DFT results

Compound	Space group	Case	Functional	Remark	Surface energy γ [J m-2]	experiment
(10-10)-oriented intermetallic Ta2PtAl3 surface	P6_3/mmc	13.4 Å film	r2SCAN meta-GGA	-	2.16	-
(1 0 0)-oriented intermetallic ZrTiSn surface	I4/mmm	5.9 Å film	DFT (PBEsol)	-	1.99	-
titanium molybdenum carbide (TiMoC)	R3m	(11-20) face, 9.1 Å film	HSE06 hybrid DFT	doubtful: it includes the strain energy of another functional's geometry	3.23	-
calcium rhodium indium germanide (Ca3RhIn3Ge2)	P-62m	(10-10) face, 19.0 Å film	DFT (PBEsol)	-	0.98	-
barium ruthenium nitride (Ba3RuN3)	P6_3/m	(0001) face, 8.2 Å film	r2SCAN+SOC	doubtful: it includes the strain energy of another functional's geometry	0.58	-
AgCu2Al	Pmmn	(001) surface, 14.0 Å film	HISS	doubtful: it includes the strain energy of another functional's geometry	1.02	-
strontium oxide (SrO2)	Immm	(0 0 1) face, 9.7 Å film	DFT (PBEsol)	-	0.68	-
(10-10)-oriented intermetallic Y2RhGa3 surface	P6_3/mmc	9.4 Å film	PET-OMAD-S (machine-learned potential)	-	1.10	-
(1 1 0)-oriented intermetallic HfNbIn surface	I4mm	22.6 Å film	OFR2	doubtful: it includes the strain energy of another functional's geometry	1.80	-
TaPt4	I4/m	(001) surface, 11.7 Å film	HSE06 hybrid DFT	doubtful: it includes the strain energy of another functional's geometry	2.21	-
Sr2In2Al	C2/m	(001) surface, 10.5 Å film	r2SCAN meta-GGA	-	0.65	-
CaMn2NP	Cmcm	(100) surface, 7.1 Å film	BEEF-vdW	doubtful: it includes the strain energy of another functional's geometry	1.59	-
(0 1 0)-oriented Gd2B3C2 surface	Cmmm	6.8 Å film	SevenNet-l3i5 (machine-learned potential)	-	2.65	-
(1 1 0)-oriented intermetallic AuCu4 surface	I4/mmm	3.8 Å film	HSE06 hybrid DFT	doubtful: it includes the strain energy of another functional's geometry	1.23	Cu0.8Au0.2 (alloy): mean surface energy = 1.16 J/m² (1123 K)
(0 0 1)-oriented RuSeTe surface	P2_13	9.2 Å film	HISS	doubtful: it includes the strain energy of another functional's geometry	1.01	-
(1 0 0)-oriented intermetallic Hf2In5 surface	P4/mbm	15.3 Å film	MACE-MPA-0 (machine-learned potential)	-	1.03	-